Computed values

DFT-r2SCAN gives IrO2-capped fcc Ir(111) with a thin, melt-quenched cap (film areal density 41×10¹⁴ cm⁻², averaged over 2 structural models, A = 102 Å²) (remark: a learned potential made the layer) a mean Ir-Ir bond length between added atoms and the substrate of 2.96 Å and a mean Ir-O bond length between added atoms and the substrate of 2.05 Å.
DFT-r2SCAN predicts that fcc Ir(100) with one adsorbed Ir atom per cell (118 Å² surface cell) has a mean Ir-Ir bond length between added atoms and the substrate of 2.53 Å.